{"formula": "a regular Al-O bond near the interface of Al2O3 on cation-terminated In0.5Ga0.5As(001)", "case": "1.3 Å into the amorphous Al2O3 from interface 1, the upper cation-terminated (001) face of In0.5Ga0.5As against Al2O3, total charge 0, reaction: among the atoms of Al-O + H2, a step that breaks Ga-O, O-Al, O-Al and H-H and forms Ga-H, In-O and O-H", "xc": "HSE06", "remark": "one path at one site in one model; the start differs between HSE06 and r2SCAN; not checked against measurements", "reaction energy, ΔE [eV]": 1.23}
{"formula": "amorphous Ga2O3", "case": "O atom (neighbours Ga at 1.89 Å (which has 5 O), Ga at 2.05 Å (5 O), Ga at 2.07 Å (4 O), Ga at 2.16 Å (5 O); 3.45 Å from the defect) at an O vacancy (charge +2; the missing O was bonded to 3 Ga; nearest metals Ga at 2.4 Å, Ga at 2.5 Å, Ga at 2.6 Å, Ga at 3.5 Å and Ga at 3.5 Å), 1 eV broadening, energy scale calibrated to ZnO's measured peak", "xc": "LAK with a full core hole on r²SCAN geometries", "remark": "such values missed their lab check; a learned potential made the glass; includes a lasting rearrangement of the glass", "photon energy at which the O K-edge absorption cross section first reaches 0.25 Mb [eV]": 532.10, "centroid energy of the O K-edge absorption spectrum between 528 and 548 eV [eV]": 538.91, "position of the 1st of 3 absorption peaks at the O K edge [eV]": 534.1, "O K-edge absorption peak energy (2nd of 3 peaks) [eV]": 537.1, "O K-edge absorption peak energy (3rd of 3 peaks) [eV]": 541.0}
{"formula": "gas-phase electron-impact dissociative ionization CF₃COF + e⁻ → F⁺ + CF₂CFO + 2e⁻", "case": "parent molecule: trifluoroacetyl fluoride", "xc": "r²SCAN-D4//ωB97X-D3(BJ)", "thermodynamic threshold (T = 0 K) [eV]": 22.24}
{"formula": "rutile stannic oxide", "case": "Bi replacing Sn (BiSn), charge -1, atom: O with 2 Sn at 2.00 to 2.01 Å and 1 Bi at 2.27 Å, 2.3 Å from the defect", "xc": "HSE06 ΔSCF on r²SCAN geometries", "remark": "such values missed their lab check", "O 1s binding energy shift with respect to the pristine bulk [eV]": -1.07}
{"formula": "CHCHCHCHCHCC adsorbed on Mo(110)", "xc": "rev-vdW-DF2", "remark": "this method missed its lab check", "reaction energy of formation from gaseous CH₄ and gaseous H₂ [eV]": 4.95}
{"formula": "the gas-phase dissociative electron attachment e⁻ + ScEtCl2 → ScCl2⁻ + C2H5", "xc": "CCSD(T)//ωB97X-D3(BJ)", "remark": "not checked against measurements; spin-contaminated", "thermodynamic threshold (T = 0 K) [eV]": 1.48}
{"formula": "Si (Fd-3m) with Sb on 0.781% of the Si sites (3.9×10²⁰ cm⁻³)", "case": "periodic array of neutral dopants, at the undoped r2SCAN lattice, no spin-orbit coupling", "xc": "HSE06 on r²SCAN geometries", "remark": "not checked against measurements", "root-mean-square matrix element for electron scattering by dopants, multiplied by the cell volume, at wavevector transfer 0.58 Å⁻¹ and 0.04 eV from the band edge [eV Å³]": 7}
{"formula": "Ni(acac)2 adsorbed on Al/Ni-terminated NiAl(110) precovered with 21.9 Ni per nm²", "case": "1.64 nm² cell, acac: acetylacetonate", "xc": "rev-vdW-DF2", "remark": "this method missed its lab check on clean surfaces; the program warned about an electronic state", "adsorption energy (negative values indicate binding) [eV]": -3.12}
{"formula": "interfacial Th at coincident Ir(111)/TiN(001)", "case": "one solute per 1.02 nm² of interface, lattice-matched at 16:11 surface cells with a 4.3° twist, mismatch strain of 3.6% and 0.3% taken up by TiN", "xc": "r²SCAN", "remark": "this method missed its lab check; an idealized interface, with no sites tried inside the TiN", "Rice-Wang change in work of separation per solute atom, solute on the Ir fracture surface (negative if embrittling) [eV]": -2.77, "change in work of separation per area for cleavage that leaves the solute on iridium [J/m²]": -0.43}
{"formula": "the gas-phase dissociative ionization e⁻ + Nb(O)Me3 → Nb(O)Me2 + CH3⁺ + 2 e⁻", "xc": "r²SCAN-D4//ωB97X-D3(BJ)", "remark": "not checked against measurements", "thermodynamic threshold (T = 0 K) [eV]": 13.10}
{"formula": "gaseous WO(NMe2)2⁻", "case": "doublet, anion of: bis(dimethylamido)oxotungsten", "xc": "ωB97X-D3(BJ)", "W–O interatomic distance [Å]": 1.727, "shortest center-to-ligand W-N distance [Å]": 2.010, "longest center-to-ligand W–N distance [Å]": 2.016, "θ_N-W-N [deg]": 116, "smallest angle between W–N and W–O bonds at the same W atom [deg]": 120, "θ_max(N–W–O) [deg]": 123}
{"formula": "monoclinic (P21/c) Hf0.5Zr0.5O2 with Fe on 12.5% of the cation sites and compensating vacancies on 3.12% of the O sites", "case": "stress-free, one quasi-random Hf14Zr14Fe4O62 cell", "xc": "r²SCAN", "one third of the trace of the static dielectric tensor at fixed strain": 19.3, "smallest eigenvalue of the static εr tensor at zero strain change": 16.6, "intermediate principal static κ at fixed strain": 19.7, "highest principal component of the static clamped-strain permittivity": 21.5}